Q: What does PBE give for GeSi2O6 (C222) (-1.6% [100] uniaxial strain)?
A: The average volume per atom is 15 Å³ per atom.